Computed values

Compound, System, Method, Result
initially clean TiN(100) surface with F added to a coverage of 8.4 × 10¹⁴ cm⁻², "recoil ejection of F from the surface, 6.553 eV F recoil perpendicular to and away from the surface, outermost site, 1 F–Ti surface bond, cell area 0.71 nm², 0 K, one run", r²SCAN molecular dynamics, magnetic moment within the F's atomic spheres (at 6.92 fs) 0.00 μB; magnetic moment within the F's atomic spheres (at 15.3 fs) 0.00 μB; magnetic moment within the F's atomic spheres (at 24.01 fs) 0.00 μB; magnetic moment within the F's atomic spheres (at 36.91 fs) 0.36 μB; magnetic moment within the F's atomic spheres (at 52.22 fs) 0.43 μB
"initially bare Si(100), with buckled dimers (p(2×2)), then modified (added F: 13.5 per nm²)", "recoil ejection of F from the surface, kick along the outward normal to the F atom, which has 1 F-Si bond to the surface and is outermost, 1.18 nm² cell at 0 K, one trajectory after a recoil of 7.563 eV", r²SCAN molecular dynamics, magnetic moment within the F's atomic spheres (at 6.35 fs) 0.00 μB; magnetic moment within the F's atomic spheres (at 13.66 fs) 0.00 μB; magnetic moment within the F's atomic spheres (at 22.48 fs) 0.00 μB; magnetic moment within the F's atomic spheres (at 33.31 fs) 0.43 μB; magnetic moment within the F's atomic spheres (at 46.34 fs) 0.54 μB; magnetic moment within the F's atomic spheres (at 61.37 fs) 0.58 μB
"Si0.5Ge0.5(100)-(2×1), with one H on each dimer atom, then modified (H replaced by F: 0.8 per nm²)", "recoil ejection of F from the surface, one trajectory with 6.773 eV imparted along the outward normal to F lying 0.06 Å below the uppermost atom and held to the surface by 1 F-Si bond, 1.22 nm² surface cell at 0 K", r²SCAN molecular dynamics, magnetic moment within the F's atomic spheres (at 6.77 fs) 0.00 μB; magnetic moment within the F's atomic spheres (at 14.83 fs) 0.00 μB; magnetic moment within the F's atomic spheres (at 23.83 fs) 0.00 μB; magnetic moment within the F's atomic spheres (at 35.83 fs) 0.42 μB; magnetic moment within the F's atomic spheres (at 49.33 fs) 0.47 μB; magnetic moment within the F's atomic spheres (at 64.33 fs) 0.51 μB
"fluorinated α-Al2O3(0001), with 15.3 bridging F per nm²", "recoil ejection of F from the surface, single trajectory, topmost F bonded to 2 Al atoms of the slab and given 9.357 eV of kinetic energy along the outward normal, 1.37 nm² supercell, T = 0 K", r²SCAN molecular dynamics, magnetic moment within the F's atomic spheres (at 63.84 fs) 0.49 μB
"initially bare W(110), then modified (added F: 7.1 per nm²)", "recoil ejection of F from the surface, kick along the outward normal to the F atom, which has 2 F-W bonds to the surface and is outermost, 0.85 nm² cell at 0 K, one trajectory after a recoil of 5.525 eV", r²SCAN molecular dynamics, magnetic moment within the F's atomic spheres (at 7.43 fs) 0.00 μB; magnetic moment within the F's atomic spheres (at 16.1 fs) 0.00 μB; magnetic moment within the F's atomic spheres (at 24.9 fs) 0.00 μB; magnetic moment within the F's atomic spheres (at 37.89 fs) 0.37 μB; magnetic moment within the F's atomic spheres (at 53.38 fs) 0.45 μB; magnetic moment within the F's atomic spheres (at 67.61 fs) 0.51 μB